Computed values

- Ga3Pt [Pm-3n]: LDA formation energy -0.29 eV/atom
- Si2GeSn [Pmm2], +1.5% biaxial strain in the (001) plane: GGA-PBEsol lowest optical phonon at the zone centre (negative if imaginary) 74.32 cm⁻¹
- D03 LaMg₃: r²SCAN density of states within about 0.2 eV of the Fermi level 0.461 states/eV per atom
- rock-salt SrO [Fm-3m]: HSE06@PBE calculated band gap 5.02 eV; vs experiment: band gap 5.8 eV
- ordered Sc₀.₇₅Al₀.₂₅N [No. 139]: LAK hole mass (harmonic mean over directions) 0.371 m_e
- potassium tetrabromopalladate(II) [No. 123], +2% uniaxial strain along [001]: LDA energy relative to the unstrained cell 0.827 meV/atom, uniaxial stress, positive in tension 0.426 GPa
- TaMo2CN2 [P3m1]: GGA-PBE calculated band gap 0.00 eV
- osmium dioxide [No. 136]: GGA-PBEsol density of states within about 0.2 eV of the Fermi level 0.522 states/eV per atom, shear modulus (Hill average) 94.73 GPa, Young's modulus (Hill average) 258.3 GPa, elastic constant C11 333.5 GPa, elastic constant C12 299.7 GPa, elastic constant C13 239.4 GPa